Calculated properties

compound	symmetry	case	method	remark	result
Ge₂Si	Cmcm	-	PET-OMAD-S (machine-learned potential)	-	V/N 21.7 Å^3/atom
GeSi2N4	Cc	-3% biaxial strain in the (001) plane, other dimensions held	GGA-PBE	doubtful	directionally averaged hole effective mass (harmonic mean) 1.293 m₀